{"formula": "Pd5Au2Al", "sg": "I4/mmm", "case": "neutral Pd vacancy (next to 4 Al and 8 Pd), 32-atom cell, from the pure elements", "xc": "HSE", "remark": "doubtful: it includes the strain energy of another functional's geometry", "defect formation energy [eV]": 0.97}
{"formula": "Mg3Pd2Ag3", "sg": "P-62m", "case": "Al substituting for Mg, 1 in 9", "xc": "SevenNet-l3i5 (machine-learned potential)", "substitution energy [eV]": -0.30}
{"formula": "MoNbW₄", "sg": "P3m1", "case": "neutral W vacancy defect (Vac_W) (next to 3 Mo, 2 Nb and 3 W), 36-atom host supercell", "xc": "HSE", "N(E) within ~0.4 eV of EF [states/eV per atom]": 0.393}
{"formula": "AgCaPdZn", "sg": "R3m", "case": "(11-20) slab, 4.4 Å thick", "xc": "GGA-PBEsol", "N(E) within ~0.2 eV of EF [states/eV per atom]": 0.383}
{"formula": "Ca2MnSnSe4", "sg": "P2/m", "case": "neutral O interstitial, 32-atom cell", "xc": "BEEF-vdW", "net spin magnetisation per cell [μ_B]": 20, "largest atomic spin magnetic moment [μ_B]": 4.370}
{"formula": "FeLaSi₃", "sg": "I4mm", "xc": "HISS", "N(E) within ~0.4 eV of EF [states/eV per atom]": 0.315}
{"formula": "S₄SnTi", "sg": "P222₁", "case": "Al substitutional on Sn (Al_Sn), 1 out of 4", "xc": "LAK", "net spin magnetisation per cell [μ_B]": 1, "largest atomic spin magnetic moment [μ_B]": 0.315}
{"formula": "half-Heusler AsIrZr", "sg": "F-43m", "case": "(1 1 0) slab, 12.9 Å thick", "xc": "HSE", "E_vac − E_VBM [eV]": 4.04}
{"formula": "Au₂Sn₄Sr₃", "sg": "C2/m", "xc": "GGA-PBEsol", "cell length a [angstrom]": 11.47, "unit-cell parameter b [angstrom]": 4.846, "c-axis lattice parameter [angstrom]": 9.322, "crystal density [g/cm³]": 7.511, "average nearest-neighbor distance [angstrom]": 2.932, "angle β between the conventional lattice vectors a and c [degrees]": 105.0}
{"formula": "Y2Pd5Ge2", "sg": "P4/mmm", "xc": "LDA", "N(E) within ~0.4 eV of EF [states/eV per atom]": 0.364}
{"formula": "Co₃Rh₃W₂", "sg": "P-6m2", "case": "neutral W on the Rh site (W_Rh), 24-atom host supercell", "xc": "r²SCAN", "mean outward relaxation of the nearest neighbours around the defect [angstrom]": 0.007, "largest host-atom relaxation distance [angstrom]": 0.041}
{"formula": "HfZrN2", "sg": "P-6m2", "case": "neutral Zr vacancy, 48-atom cell, from the pure elements", "xc": "GGA-PBEsol", "defect formation energy [eV]": 4.39}
{"formula": "Al₂CuNb", "sg": "P4/mmm", "xc": "HSE", "N(E) within ~0.4 eV of EF [states/eV per atom]": 0.209}
{"formula": "In₆ReSe₇", "sg": "R3", "case": "close dopant pair", "xc": "r²SCAN", "calculated largest gap near EF [eV]": 0.781, "calculated HOMO-LUMO energy gap ΔEHL [eV]": 0.781}
{"formula": "AlCo₂Ti", "sg": "Imm2", "case": "(1 0 0) slab, 9.2 Å thick", "xc": "HSE", "remark": "doubtful: a missing or small moment may come from starting with too little spin, or none", "N(E) within ~0.2 eV of EF [states/eV per atom]": 0.456}
{"formula": "CaAl2Si2-type BaMg2As2", "sg": "P-3m1", "case": "(11-20) surface, 8.9 Å film", "xc": "GGA-PBEsol", "conduction band minimum below the vacuum level [eV]": 2.85}
{"formula": "Br₆HgInTl", "sg": "P312", "xc": "LAK", "remark": "doubtful: it includes the strain energy of another functional's geometry", "ΔEf [eV per atom]": -1.01}
{"formula": "Co₅Ru₂", "case": "slab model of the (0001) surface, ≈14-Å-thick layer, film plane {111} in the underlying cubic frame", "xc": "HISS", "N(E) within ~0.2 eV of EF [states/eV per atom]": 0.272, "near-EF spin polarization [%]": -4.01, "largest atomic spin magnetic moment [μ_B]": 2.236}
{"formula": "NbRb₃Se₃Te", "sg": "R3m", "case": "neutral Nb vacancy defect (Vac_Nb), 32-atom supercell, referenced to the pure elements", "xc": "SevenNet-l3i5 (machine-learned potential)", "defect formation energy [eV]": 3.14}
{"formula": "SnGe2Te3", "sg": "P3m1", "case": "neutral Ge vacancy (site 2 of 2), 24-atom cell, from the pure elements", "xc": "optB88-vdW", "remark": "doubtful: it includes the strain energy of another functional's geometry", "defect formation energy [eV]": 0.40}
{"formula": "As₂OSi₂", "sg": "Cmc2₁", "xc": "r²SCAN", "strong-absorption edge at α = 10 × 10⁴ cm⁻¹ [eV]": 2.726, "optical reflectivity at a wavelength of 589 nm [%]": 28.40, "refractive index at a wavelength of 589 nm": 3.275, "Im(ñ) at 589 nm": 0.138, "refractive index at a wavelength of 193 nm": 1.733, "Im(ñ) at 193 nm": 2.194}
{"formula": "Ag₅Ga₄Zn₂", "sg": "P-1", "case": "neutral Ag vacancy defect (Vac_Ag) (site 2 of 3), 33-atom host supercell", "xc": "r²SCAN", "mean outward relaxation of the nearest neighbours around the defect [angstrom]": -0.062, "largest host-atom relaxation distance [angstrom]": 0.189}
{"formula": "La₅Pb₃Sb", "sg": "P6₃/mcm", "xc": "vdW-DF3-opt1", "N(E) within ~0.4 eV of EF [states/eV per atom]": 0.871}
{"formula": "Mg₄N₈Ta₃Ti", "sg": "R-3m", "case": "neutral Ti on the Mg site (Ti_Mg) (site 1 of 2), 32-atom supercell, referenced to the pure elements", "xc": "r2SCAN+SOC", "remark": "doubtful: it includes the strain energy of another functional's geometry", "defect formation energy [eV]": -0.99}